{"formula": "orthorhombic Ag2Sc4BiAsSe4", "sg": "C222, orthorhombic", "xc": "MS0", "ΔH_mix relative to AgSc2AsSe2 (I-4m2) and AgSc2BiSe2 (I-4m2) [meV atom⁻¹]": 1.483}